First-principles data

Within DFT (r2SCAN), RbH$_4$Cl$_5$ (I$\bar{4}$) is found to have an E$_f$ of -0.92 eV per atom.
Within DFT (r2SCAN), Ti$_5$Ru$_6$Sb$_3$ (R3m) is found to have an E$_f$ of -0.68 eV per atom.
Within DFT (r2SCAN), Sr$_2$TiNbO$_5$S (P4mm) is found to have an E$_f$ of -2.96 eV per atom.
Cs$_6$HgTe$_4$ (P6$_3$mc) was studied in r²SCAN+rVV10, where its E$_f$ equals -1.13 eV per atom.
dibarium nitride (P$\bar{3}$1m) was studied in DFT (r2SCAN), where its E$_f$ equals -0.40 eV per atom.
Within r²SCAN+rVV10, Lu5Hg2N5 (I4/mmm) is found to have an E$_f$ of -1.65 eV per atom.
Within r²SCAN+rVV10, CaCuZnP$_2$ (P3m1) is found to have an E$_f$ of -0.69 eV per atom.
Mg$_2$ZnGa$_2$ (I4/mmm) was studied in DFT (r2SCAN), where its E$_f$ equals -0.03 eV per atom.
Within DFT (r2SCAN), NaMgNbO$_4$ (P3) is found to have an E$_f$ of -2.76 eV per atom.
K$_2$BeTe$_2$ (Ibam) was studied in r²SCAN+rVV10, where its E$_f$ equals -0.97 eV per atom.
Within r²SCAN+D3, CsNH$_2$ (P2$_1$/m) is found to have an E$_f$ of -0.44 eV per atom. As measured, CsNH2 (P4/nmm) has a formation enthalpy of -118.4 kJ/mol (single crystal, 298 K).
Within DFT (r2SCAN), Ta$_3$Ge$_2$ (P4/mbm) is found to have an E$_f$ of -0.32 eV per atom.
La$_3$AlO (Pm$\bar{3}$m) was studied in DFT (r2SCAN), where its E$_f$ equals -1.46 eV per atom.
LiLaGe2 (Pnma) was studied in r²SCAN+rVV10, where its E$_f$ equals -0.79 eV per atom.
Sr3Ag4Te (R-3m) was studied in r²SCAN+rVV10, where its E$_f$ equals -0.67 eV per atom.
Within DFT (r2SCAN), RaBaBi (I4/mmm) is found to have an E$_f$ of -0.90 eV per atom.
Within DFT (r2SCAN), YZnGe (P6$_3$/mmc) is found to have an E$_f$ of -0.78 eV per atom.
Within DFT (r2SCAN), lead thiocyanate (C2/c) is found to have an E$_f$ of 0.06 eV per atom. Measurements on it find a formation enthalpy of 115.06 kJ/mol.
Within DFT (r2SCAN), ScRu$_2$In (Fm$\bar{3}$m) is found to have an E$_f$ of -0.30 eV per atom.
Within DFT (r2SCAN), Tl$_2$Te$_2$Se (Pnma) is found to have an E$_f$ of -0.26 eV per atom.
Y$_5$HfCu$_6$Si$_6$ (P$\bar{3}$1m) was studied in DFT (r2SCAN), where its E$_f$ equals -0.68 eV per atom.
PdSbAs (P2$_1$3) was studied in DFT (r2SCAN), where its E$_f$ equals -0.33 eV per atom.
Within r²SCAN+D4, Bi2Te (P-3m1) is found to have an E$_f$ of 0.00 eV per atom.
cesium silver antimony chloride double perovskite was studied in HSE06+D3, where its E$_f$ equals -1.50 eV per atom.